| crystal | theory | remark | log10 of the desorption rate constant in s⁻¹ (200 °C) | log10 of the desorption rate constant in s⁻¹ (300 °C) | log10 of the desorption rate constant in s⁻¹ (400 °C) |
|---|---|---|---|---|---|
| SiBr2Cl2 adsorbed on Si-terminated hexagonal MoSi2(10-11) | detailed balance with unit sticking on optB88-vdW//rev-vdW-DF2 | the same calculation in rev-vdW-DF2 missed its lab check on binding energies | 11.0 | 11.9 | 12.6 |
| HCN adsorbed on the Si-terminated TaSi₂(10-12) surface | detailed balance with unit sticking on r2SCAN+rVV10//rev-vdW-DF2 | the same calculation in rev-vdW-DF2 missed its lab check on binding energies | -5.5 | -1.5 | 1.3 |
| Al(CH3CH(CH2)CH3)2(CH2CHCH2) adsorbed on Al/Ir-terminated IrAl(110) | detailed balance with unit sticking on r2SCAN+rVV10//rev-vdW-DF2 | the same calculation in rev-vdW-DF2 missed its lab check on binding energies; a pose with a barely broken bond is lower; some starts fell apart, so it may be short-lived | -14.8 | -8.6 | -4.3 |
| BHCl2 adsorbed on Ir(111) | detailed balance with unit sticking on optB88-vdW//rev-vdW-DF2 | the same calculation in rev-vdW-DF2 missed its lab check on binding energies; some starts fell apart, so it may be short-lived | 4.5 | 6.7 | 8.2 |
| Mo(CO)₆/Mo(321) | detailed balance with unit sticking on r2SCAN+rVV10//rev-vdW-DF2 | the same calculation in rev-vdW-DF2 missed its lab check on binding energies; some starts fell apart, so it may be short-lived | -44.5 | -33.2 | -25.3 |
| CH₃CHCH₂/Ru(10-15) | detailed balance with unit sticking on RPBE//rev-vdW-DF2 | the same calculation in rev-vdW-DF2 missed its lab check on binding energies | 7.3 | 8.9 | 10.0 |
| atomic F adsorbed on Si-terminated C54-TiSi2(111) | detailed balance with unit sticking on rev-vdW-DF2 | this method missed its lab check on binding energies | -38.6 | -29.4 | -22.9 |
| Ti(CH₃)Cl₃ adsorbed on Al-terminated γ-TiAl(110) | detailed balance with unit sticking on r2SCAN+rVV10//rev-vdW-DF2 | the same calculation in rev-vdW-DF2 missed its lab check on binding energies; the slab's lower magnetic state isn't used | -7.2 | -2.7 | 0.4 |